r²SCAN predicts that Ra8Bi10O27 (R-3) has a net magnetization of 0.00 μ_B/atom.
r2SCAN+rVV10 gives Pb3Bi2Po2S4 (R-3m) a net magnetization of 0.00 μ_B/atom.